DFT results

1. IrCoAl2 (space group P4/mmm), (110) surface, 6.2-Å-thick slab: PBEsol density of states N(E) averaged over approximately EF ± 0.2 eV 0.739 states/eV per atom, largest local spin magnetic moment μ_spin 0.000 μ_B
2. Ge2SnF8 (space group C2/m), 2D slab, 1 layer thick: r2SCAN+rVV10 E_vac − E_VBM 7.36 eV
3. Ga2AlB2As5 (space group Cm), Ge at the B position (site 1 of 2), on 1 of 12 sublattice sites: r2SCAN (remark: doubtful) ΔE_sub 0.28 eV
4. Mg2NiTe3 (space group P6322): MACE-MPA-0 (machine-learned potential) (remark: not the ground state) highest phonon frequency at q = 0 for the cell used in the calculation 252.6 1/cm
5. D019 Fe3Ga, Mg at the Fe position, on 1 of 18 sublattice sites: r2SCAN density of states N(E) averaged over approximately EF ± 0.4 eV 0.582 states/eV per atom, spin polarisation of the electronic states near the Fermi level -41.42 %, net spin magnetisation per cell 43 μ_B, largest local spin magnetic moment μ_spin 2.753 μ_B
6. Li2TeI6 (space group R-3): HSE12s computed band gap Eg 2.71 eV
7. CaZrGeO5 (space group P-1), Lu at the Zr position (site 2 of 2), on 1 of 4 sublattice sites: r2SCAN net spin magnetisation per cell 1 μ_B, largest local spin magnetic moment μ_spin 0.271 μ_B
8. MgCd2O3 (space group Cmc21): PBEsol mean atomic volume 14.5 Å³/atom
9. MgScNi (space group P31m), Cu substituting for Ni (9-fold site), 1 in 9: LDA density of states N(E) averaged over approximately EF ± 0.4 eV 0.870 states/eV per atom
10. LiMgCl2Br (space group P21/m), (100) surface, 12.5-Å-thick slab: AM05 surface energy 0.22 J/m2
11. potassium hexafluorobromate(V) (KBrF6) (space group R-3m), (11-20) surface, 7.7-Å-thick slab: HSE06 surface energy 0.02 J/m2
12. Ti2W (space group P21/m): r2SCAN cell parameter a 2.783 angstrom, lattice constant b 4.504 angstrom, cell length c 7.949 angstrom, calculated density 9.351 g/cm3, mean nearest-neighbour distance 2.693 angstrom, β (conventional cell) 94.78 °